First-principles data

At the r2SCAN meta-GGA level, Ca on Nb's site in B-Nb2O5 in C2/c shows a minimum Ca–O interatomic distance in charge state -1 of 2.14 Å, a Ca displacement from the ideal lattice site, charge state -1 of 0.30 Å, a minimum Ca–O interatomic distance in charge state -3 of 2.16 Å and a Ca displacement from the ideal lattice site, charge state -3 of 0.09 Å. At the r2SCAN meta-GGA level, Y-site Ca (Ca_Y) in cubic Y2O3 in Ia-3 (on the 8a site with 6 O neighbours at a mean 2.28 Å) shows a minimum Ca–O interatomic distance in charge state 0 of 2.30 Å and a Ca displacement from the ideal lattice site, charge state 0 of 0.08 Å. At the HSE06 hybrid DFT level, Sn-site Ca (Ca_Sn) in ordered inverse spinel Zn2SnO4 in P4_122 shows a minimum Ca–O interatomic distance in charge state +2 of 2.14 Å, a Ca displacement from the ideal lattice site, charge state +2 of 0.30 Å, a minimum Ca–O interatomic distance in charge state +1 of 2.17 Å, a Ca displacement from the ideal lattice site, charge state +1 of 0.28 Å, a minimum Ca–O interatomic distance in charge state 0 of 2.19 Å and a Ca displacement from the ideal lattice site, charge state 0 of 0.26 Å.